Compound; Case; Theory; Remark; Free energy of TS1 (Si–O formation with H transfer) relative to the isolated reactants at 25 °C [kJ/mol]; ΔG‡ of the second TS (Si–O scission with H transfer, 25 °C) measured from the separated reactants [kJ/mol]
H3O⁺-assisted hydrolysis of Si(CH3)(OH)2–OH (a cluster mimicking low-k organosilica) at the Si–O bond in water; 3 further explicit waters, etchant at 1 mol/L, associative path; ωB97M-V/C-PCM//B3LYP-D4; "this method missed its lab check; in ωB97M-V/SMD it lies below a neighboring minimum, so is no barrier from that side; probably too high, as the hydronium must stay beside the bond"; 70.0; 67.1